Calculated properties

MACE-MPA-0 (machine-learned potential) predicts that CaLa₅Au₆(100) surface (Immm, no. 71) (7.9 Å film) has a surface energy per unit area of 0.65 J/m^2.

SevenNet-l3i5 (machine-learned potential) predicts that Zr₂PdAl₂(100) surface (P4/mbm, no. 127) (16.2 Å film) has a surface energy per unit area of 1.41 J/m^2.

PBEsol gives Sn2MnTe4 (C2/m) a total magnetic moment per atom of 0.51 μB/atom.

r2SCAN gives Zr₂PtPdGa₂(112̄0) surface (P6̄m2, no. 187) (6.7 Å film) an average nearest-neighbour interatomic distance of 2.657 Å, a film thickness (nucleus to nucleus) of 4.965 Å and a min. internuclear distance of 2.531 Å.

vdW-DF predicts that InGa₂P₂Sb(010) surface (Cm, no. 8) (8.2 Å film) has an ionization potential of 5.04 eV.

PBEsol gives PbSn₄S₅(100) surface (I4, no. 79) (9.1 Å film) an ionization potential of 4.32 eV.

optB88-vdW predicts that Y replacing Sn in δ-AuSn (P6₃/mmc, no. 194) (6.25% Y) has a density of electronic states g(E) within roughly 0.4 eV on either side of the Fermi level of 0.367 states/eV per atom.

r2SCAN predicts that Ni₂AgSn(100) surface (Ama2, no. 40) (6.6 Å film) has a surface energy per unit area of 1.00 J/m^2.

LDA predicts that CoCu₄Al₅ (C2/m, no. 12) has a density of electronic states g(E) within roughly 0.2 eV on either side of the Fermi level of 0.329 states/eV per atom.

PBEsol gives Te replacing P in BaAlP₂O₈ (P3̄m1, no. 164) (16.7% Te) a density of electronic states g(E) within roughly 0.4 eV on either side of the Fermi level of 0.498 states/eV per atom.

MVS predicts that neutral interstitial Si in Hf₂RuSi₂ (P4/mbm, no. 127) (30-atom cell) has a density of electronic states g(E) within roughly 0.4 eV on either side of the Fermi level of 0.346 states/eV per atom.

AM05 predicts that Cd substituting for Nb in C15 NbCo2 (Fd-3m) (1 in 8) has a density of electronic states g(E) within roughly 0.4 eV on either side of the Fermi level of 1.604 states/eV per atom, an electron spin polarization in an energy window around E_F of -15.25 %, a net spin magnetization integrated over the cell of 8.046 μ_B and a largest on-site spin moment of 0.566 μ_B.

PBEsol predicts that Ta₈Nb₂C₅ (P1̄, no. 2) has a density of electronic states g(E) within roughly 0.4 eV on either side of the Fermi level of 0.324 states/eV per atom.

rev-vdW-DF2 predicts that a slab cut parallel to the (101) plane of YNi₂Cu₄ (about 8 Å thick (on the ordered crystal's own axes), with Pd for the outermost Cu) has a vacuum work function of 5.07 eV.

PBEsol gives a neutral Al vacancy (site 3 of 4) in InGa₂Al₄N₇ (R3m, no. 160) (42-atom cell) (remark: doubtful: the moment doesn't fit the electron count, so bands are partly filled on this k-mesh) a net spin magnetization integrated over the cell of 2.75 μ_B and a largest on-site spin moment of 0.484 μ_B.

PBEsol gives a neutral Mg vacancy in Mg₂PdGa₈ (P4/mmm, no. 123) (33-atom cell) a density of electronic states g(E) within roughly 0.4 eV on either side of the Fermi level of 0.357 states/eV per atom.

PET-OMAD-S (machine-learned potential) predicts that a neutral C interstitial defect in Zr₃B₄ (Immm, no. 71) (35-atom cell, B-rich) has a formation energy E_f of 0.13 eV.

PBEsol gives Pd₃CuIn₂(101) surface (P4/mmm, no. 123) (9.2 Å film) a density of electronic states g(E) within roughly 0.2 eV on either side of the Fermi level of 0.436 states/eV per atom.

SevenNet-l3i5+D3(BJ) (machine-learned potential) predicts that a neutral Cd vacancy (site 1 of 2) in Cd2Zn3Te5 (R3m) (40-atom cell, from the pure elements) has a formation energy E_f of 1.22 eV.

HSE12s predicts that the (100) surface of SbTeSe (C2/m) (12.5 Å film) has a vacuum work function of 5.71 eV.

r2SCAN predicts that SrCa₂In₂Ge(010) surface (Cmcm, no. 63) (5.8 Å film) has an average nearest-neighbour interatomic distance of 3.040 Å, a film thickness (nucleus to nucleus) of 4.021 Å and a min. internuclear distance of 2.865 Å.

PBEsol predicts that the (101) surface of La4Sc (I4/mmm) (3.6 Å film) has a vacuum work function of 2.99 eV.

mBEEF gives As replacing C in B₆C (R3̄m, no. 166) (1 in 8) a density of electronic states g(E) within roughly 0.4 eV on either side of the Fermi level of 0.148 states/eV per atom.

r2SCAN+D3(BJ)+SOC predicts that a neutral Ag interstitial in AgBiOSe (P4/nmm) (32-atom cell, from the pure elements) has a formation energy E_f of 2.01 eV.